First-principles data

Formula, Space group, System, Theory, Result
B4 zinc oxide, -, "defect pair of sulfur on the oxygen site and silver on the zinc site, charge 0, spin 1/2, about C3v symmetry, nucleus: Zn with 4 O at 1.95 to 2.01 Å, 2.95 Å from the atom with the most spin, mean of 3 alike", DD-PBE0 on HSE06 geometries, ⁶⁷Zn electric quadrupole coupling e²qQ/h -6.21 MHz; local spin population from Voronoi analysis 0.001 electrons
monoclinic IGZO, "P2/m, #10", "defect pair of lithium on the zinc site and hafnium on the indium site, Ga and Zn ordered in rows, charge +1, spin 1/2, on the In site with 6 O at a mean 2.19 Å, about C1 symmetry, nucleus: Zn with 4 O at 1.93 to 1.98 Å, 2.52 Å from the atom with the most spin", r²SCAN on HSE06 geometries, ⁶⁷Zn electric quadrupole coupling e²qQ/h -6.50 MHz; local spin population from Voronoi analysis 0.021 electrons
α-aluminum oxide, -, "defect pair of zirconium on the aluminum site and zinc on the aluminum site, charge +1, spin 1/2, about C1 symmetry, nucleus: Zn with 5 O at 1.88 to 2.23 Å, part of the defect, 2.41 Å from the atom with the most spin", hybrid DFT (HSE06), ⁶⁷Zn electric quadrupole coupling e²qQ/h 31.7 MHz; nuclear quadrupole coupling asymmetry η 0.39; local spin population from Voronoi analysis 0.021 electrons; atomic s spin population ρ_s (PAW sphere) -0.004 electrons; integrated p spin density inside the atomic PAW sphere -0.005 electrons; d contribution to the site's PAW-sphere spin magnetisation 0.029 electrons
β-Ga2O3, C2/m, "In on Ga's site next to Zn on Ga's site, charge 0, spin 1/2, on the Ga site with 4 O at a mean 1.84 Å and the Ga site with 6 O at a mean 2.00 Å, about Cs symmetry, nucleus: Zn with 4 O at 1.88 to 2.02 Å, part of the defect, 2.02 Å from the atom with the most spin", PBEsol on HSE06 geometries, ⁶⁷Zn electric quadrupole coupling e²qQ/h 22.0 MHz; local spin population from Voronoi analysis 0.050 electrons
wurtzite GaN, P63mc, "Zn on Ga's site next to interstitial F, charge -1, spin 1/2, about Cs symmetry, nucleus: Zn with 3 N at 1.95 to 2.02 Å and 1 F at 1.96 Å, part of the defect, 2.91 Å from the atom with the most spin", r²SCAN on HSE06 geometries, ⁶⁷Zn electric quadrupole coupling e²qQ/h 50.3 MHz; local spin population from Voronoi analysis 0.003 electrons